Computed values

crystal, case, functional, remark, result
amorphous SiO2 surface bearing 4.1 OH groups per nm², "reaction C6H15Si* + H2O → C6H16OSi + H* at a full inhibitor layer of butyl(dimethylamino)dimethylsilane (bound by SiMe2(nBu)(NMe2) + H* → SiC6H15* + C2H7N; 2.1 per nm²), supercell area 1.45 nm², p_gas = 10 Pa", transition-state theory on ωB97M-V//r²SCAN+rVV10, r2SCAN+rVV10 missed its lab check on layers' densities and losses; one patch of a glass that a learned potential made; the slab has a lower form, "Ea for desorption of the gaseous product (Arrhenius, 250 °C) 1.03 eV; log10 k in s⁻¹ for the product desorption step at 250 °C 8.9"
bare Ru(0001), "bis(acetylacetonato)dioxomolybdenum adsorbed, 1.57 nm² cell", r²SCAN+rVV10, a bond of the adsorbed molecule is much longer than in the gas, "Δμz of the cell on adsorption, with z along the outward normal and positive meaning positive end outward 1.15 e Å; adsorption-induced work function change -1.34 eV; zero-point energy correction to the adsorption energy -0.04 eV; adsorption entropy ΔS_ads at 250 °C and 1 bar, harmonic approximation -272 J/(mol K)"